DFT results

formula & symmetry & system & method & remark & result & measured \\
\hline
NiTeS2 & R-3m & (11-20) slab, 6.8 Å thick & HSE06 & - & theoretical band gap 0.00 eV & - \\
YHf4Ru5 & P4/mmm & (101) slab, 12.7 Å thick & r2SCAN+SOC & - & vacuum work function 3.58 eV & - \\
V2MoCo & Fm-3m & - & GGA-PBEsol & - & lattice parameter a 5.883 Å & - \\
tetragonal Zn2TiO4 & - & germanium atom occupying a zinc lattice site (6-fold site), 1 out of 8 & HSE06 & - & theoretical width of the largest electronic gap close to EF 1.694 eV; theoretical electronic gap between occupied and empty levels 1.502 eV & undoped Zn2TiO4 (cubic inverse spinel, Fd-3m): optical gap 3.44 eV (direct Tauc plot, phase assigned within multiphase powder, diffuse reflectance Tauc plot) \\
La3Pt2NiIn3 & P-62m & (10-10) surface, 6.6 Å film & r2SCAN+rVV10 & - & specific surface energy 1.36 J m⁻² & - \\
Al2GeO5 & Cmcm & - & r²SCAN & - & atomic volume 9.9 Å^3/atom & - \\
Hf2ZrSe4Te2 & Cm & isolated sheet, 1 monolayer & HSE06+D3 & - & IP 5.34 eV & - \\
Ni2SnSb & - & (010) thin film, about 10 Å thick, orientation given in the ordered crystal's axes, with indium in place of the outermost tin & HISS & - & theoretical band gap 0.00 eV & - \\
NiZrP2 & P4/nmm & sulfur atom occupying a phosphorus lattice site (8-fold site), 1 out of 16 & r²SCAN & - & energy of substitution 0.09 eV & - \\
ScPt2Ge & Cmcm & - & HSE06 & - & theoretical band gap 0.00 eV & - \\
Mg2Ga2S5 & P-3m1 & neutral hydrogen at an interstitial site, 36 atoms/cell & HSE06+D3(BJ) & - & theoretical width of the largest electronic gap close to EF 2.538 eV; theoretical electronic gap between occupied and empty levels 0.000 eV & - \\
CsTlTe & P3m1 & Zn substituting for Tl, 1 in 9 & HSE06 & doubtful & energy of substitution 0.89 eV & - \\